{"compound": "step Al(C2H5)3* → Al(C2H5)2* + C2H5* on the (110) surface of NiAl, Al/Ni-terminated, precovered with 1.2 iPr-dad per nm²", "system": "1.64 nm² cell, iPr-dad: 1,4-diisopropyl-1,4-diazabutadiene", "method": "harmonic transition-state theory on RPBE//rev-vdW-DF2", "remark": "no saddle, and the path may rise further; may be too fast, as any rise to the separated fragments isn't counted", "log10 γ (reaction probability per gas-phase collision with the surface, no blocking by the layer, 300 °C)": -16.9}
{"compound": "reaction MoH2Cp2* → MoHCp2* + H* on Mo(321) precovered with 10.8 NH per nm²", "system": "cell cross-section 1.67 nm^2", "method": "harmonic transition-state theory on RPBE//rev-vdW-DF2", "remark": "no saddle, as the path falls straight to the products; may be too fast, as any rise to the separated fragments isn't counted", "log10 γ (reaction probability per gas-phase collision with the surface, no blocking by the layer, 300 °C)": -28.1}
{"compound": "the reaction Rh(CH2CHCH2)3* → Rh(CH2CHCH2)2(CH2CHCH)* + H* on Rh(211) precovered with 7.3 CO per nm²", "system": "1.78 nm² cell", "method": "harmonic transition-state theory on r²SCAN+rVV10//rev-vdW-DF2", "remark": "the same calculation in rev-vdW-DF2 missed its lab check on clean surfaces' barriers; the barrier may be too high, as the path starts above the reactants' lowest state; any barrier to entering the layer is left out; the slab's lower magnetic state isn't used; may be too fast, as any rise to the separated fragments isn't counted", "log10 γ (reaction probability per gas-phase collision with the surface, no blocking by the layer, 300 °C)": 0.0}
{"compound": "reaction CO2* → CO* + O* on Ru(10-15) precovered with 8.9 CO per nm²", "system": "cell cross-section 1.35 nm^2", "method": "harmonic transition-state theory on r²SCAN+rVV10//rev-vdW-DF2", "remark": "the same calculation in rev-vdW-DF2 missed its lab check on clean surfaces' barriers; the layer rearranges into a higher form than its reference, and a lower one may exist; the search may have missed a lower arrangement of the layer; any barrier to entering the layer is left out", "log10 γ (reaction probability per gas-phase collision with the surface, no blocking by the layer, 300 °C)": -3.9}
{"compound": "the reaction AlH3(N(CH3)3)* → AlH3* + N(CH3)3* on Al-terminated Al3Ti(110) precovered with 3.6 N(CH3)2 per nm²", "system": "1.4 nm² cell", "method": "harmonic transition-state theory on RPBE//rev-vdW-DF2", "remark": "getting through the layer probably has a higher barrier; no saddle, as the path falls straight to the products; may be too fast, as any rise to the separated fragments isn't counted", "log10 γ (reaction probability per gas-phase collision with the surface, no blocking by the layer, 300 °C)": -11.9}
{"compound": "reaction Ir(MeCp)(cod)* → Ir(MeCp)* + cod* on Ir(111) precovered with 1.2 (MeCp) per nm²", "system": "1.61 nm² cell, cod: 1,5-cyclooctadiene", "method": "harmonic transition-state theory on RPBE//rev-vdW-DF2", "remark": "a lower path, on which other bonds change too, may exist; DFT didn't follow the whole path; may be too fast, as any rise to the separated fragments isn't counted", "log10 γ (reaction probability per gas-phase collision with the surface, no blocking by the layer, 300 °C)": -34.1}
{"compound": "reaction Co(iPr-dad)2* → Co(iPr-dad)* + iPr-dad* on Co/Si-terminated CoSi(100) precovered with 3.8 I per nm²", "system": "1.56 nm² cell, iPr-dad: 1,4-diisopropyl-1,4-diazabutadiene", "method": "harmonic transition-state theory on rev-vdW-DF2", "remark": "this method missed its lab check on clean surfaces' barriers; the barrier may be too high, as the path starts above the reactants' lowest state; the search may have missed a lower arrangement of the layer; a lower path may have been missed; any barrier to entering the layer is left out; DFT didn't follow the whole path; may be too fast, as any rise to the separated fragments isn't counted", "log10 γ (reaction probability per gas-phase collision with the surface, no blocking by the layer, 300 °C)": -1.9}
{"compound": "reaction Ti(N(CH3)2)2Cl2* → Ti(CH3NCH2)(N(CH3)2)Cl2* + H* on Al-terminated γ-TiAl(110) precovered with 3.7 CH3CH(CH2)CH3 per nm²", "system": "cell cross-section 1.37 nm^2", "method": "harmonic transition-state theory on r²SCAN+rVV10//rev-vdW-DF2", "remark": "the same calculation in rev-vdW-DF2 missed its lab check on clean surfaces' barriers; the barrier may be too high, as the path starts above the reactants' lowest state; the surface itself rearranges; the energy of spin polarization is rev-vdW-DF2's; the layer rearranges into a higher form than its reference, and a lower one may exist; may include a further rebuilding of the surface; the slab's lower magnetic state isn't used; may be too fast, as any rise to the separated fragments isn't counted", "log10 γ (reaction probability per gas-phase collision with the surface, no blocking by the layer, 300 °C)": -18.6}